Calculated properties

free-standing single-layer hexagonal BN, one impact of a neutral 35 eV Ar atom, incident along the normal, on a line that passes 0.71 Å from B at the top and 0.73 Å from N at the top, slab at 0 K
functional: r2SCAN molecular dynamics
remark: not checked against measurements; one trajectory, not a mean
KE of reflected Ar: 0.76 eV
fraction of incident energy retained by the reflected Ar: 2.2 %
exit angle of the scattered Ar from the surface normal: 27 deg
deflection angle of the reflected Ar from its incoming direction: 153 deg